DFT results

AlScY2N4 [I-4m2] / DFT-PBEsol / onset of the high-absorption region (α ≥ 10/μm): 1.391 eV / reflectivity at 589 nm: 29.10 % / n at 589 nm: 3.140 / imaginary refractive index (589 nm): 0.760 / n at 193 nm: 2.444 / imaginary refractive index (193 nm): 1.351
PtTiGe [P4/nmm], biaxially strained by +2.25% in the (001) plane, cell otherwise fixed / DFT-PBEsol / calculated band gap: 0.00 eV
HfTiN2H2 [P4mm] / DFT-PBEsol (remark: without LO-TO splitting) / ω_max(Γ): 1065 1/cm
Hf2Zr2CN3 [P3m1], +1.5% biaxial strain in the (0001) plane / MACE-MPA-0 (machine-learned potential) / strain energy: 9.666 meV/atom / ⟨σ∥⟩ (tension positive): 8.289 GPa
Sn2FeRhSr2 [P-4m2] / DFT (r2SCAN) (remark: not the ground state; doubtful: it includes the strain energy of another functional's geometry) / formation energy: -0.42 eV/atom
Nb5Ba2O9 [P4/mmm], biaxially strained by +3% in the (001) plane, cell otherwise fixed / rMS-RPBEl / density of states within about 0.4 eV of the Fermi energy: 0.199 states/eV per atom
Bi2Ti3HfP2 [P3m1] / DFT-PBEsol / K0: 116 GPa
L12 Pd3Sn [Pm-3m] / PET-OMAD-S (machine-learned potential) / K0: 169 GPa
FeI4 [I-42m] / rVV10 / density of states within about 0.2 eV of the Fermi energy: 0.732 states/eV per atom / spin polarisation near the Fermi level: 93.10 % / largest local spin magnetic moment μ_spin: 3.230 Bohr magnetons
C10H8N2 [P21/c], under 4.5 GPa pressure / rVV10 / me*: 3.32 mₑ
Al2ZnTa [I-4m2] / SevenNet-l3i5 (machine-learned potential) / lowest q = 0 optical phonon frequency ν_opt (minus sign if imaginary): 131.7 1/cm
Ta4HfCN4 [R3m] / DFT-PBEsol / calculated band gap: 0.00 eV
Cu5Ir [Amm2] / PET-OMat-S (machine-learned potential) (remark: without LO-TO splitting) / ω_max(Γ): 246 1/cm
Cs2Te3 [Cmc21], +1% uniaxial strain along [100] / DFT (r2SCAN) / calculated minimum direct energy gap: 0.877 eV
C4H3FeO4P [Cc] / r²SCAN+D3(BJ) (remark: doubtful) / me*: 3.88 mₑ
PtSnTe4 [C2/m] / rev-vdW-DF2 / calculated band gap: 0.00 eV
Cu12W [Im-3] / DFT-PBEsol / crystal density: 9.785 g/cm3 / average nearest-neighbour interatomic distance: 2.494 angstrom / cell length a: 6.848 angstrom / mean bond length between the Cu site and its 11 nearest neighbours: 2.565 angstrom
RuLaGeSi [P21/m] / DFT (r2SCAN) / K0: 119 GPa
Al2Mo3 [P4/mbm] / hybrid DFT (HSE06) / density of states within about 0.2 eV of the Fermi energy: 0.519 states/eV per atom
H6MnO3F3 [R3m] / DFT-PBEsol / formation energy: -1.53 eV/atom
C8H7BrO2 [P-1], under 8 GPa pressure / HSE06+D3(BJ) (remark: doubtful: the cell isn't fully relaxed) / me*: 2.97 mₑ
Pt3Ir [Pm-3m] / DFT-PBEsol (remark: doubtful) / density of states within about 0.2 eV of the Fermi energy: 1.558 states/eV per atom / mean carrier speed at the Fermi energy: 3.281 10⁵ m/s
Cu5Pd [P-62m] / DFT-PBEsol / mean atomic volume: 11.9 Å³/atom
AlMg3B8 [P6/mmm] / SG4 / mean atomic volume: 9.1 Å³/atom
YBO2Se [Cmc21] / MACE-MPA-0+D3(BJ) (machine-learned potential) / isotropic shear modulus μ (Hill approximation): 20.66 GPa / Young's modulus E in the Hill approximation: 54.12 GPa / Poisson's ratio (Voigt–Reuss–Hill average): 0.310 / polycrystalline longitudinal sound velocity: 4.516 km s⁻¹ / speed of sound (shear waves, polycrystal): 2.371 km s⁻¹ / θD from the mean sound velocity: 295.6 K
LaHgSbS [R-3m] / DFT (r2SCAN) / formation energy: -1.25 eV/atom
NiPtO3 [R-3] / hybrid DFT (HSE06) / calculated band gap: 3.49 eV
iron antimonate [I41md], collinear AFM, moments changing sign from one (001) plane to the next / DFT (r2SCAN) / calculated minimum direct energy gap: 1.470 eV
SmInTe2 [R-3m] / DFT-PBEsol / calculated band gap: 0.00 eV
TlNaAs [C2/m] / DFT (r2SCAN) / mean bond length between the Tl site and its 4 nearest neighbours: 3.076 angstrom
MgCdZnTe3 [P63mc] / SCAN+rVV10 / direction-averaged hole mass mh (harmonic mean): 0.306 mₑ
Cu2HgSnS4 [I-42m], -2% biaxial strain in the (001) plane / PET-OMat-S (machine-learned potential) / strain energy: 3.877 meV/atom / ⟨σ∥⟩ (tension positive): -1.464 GPa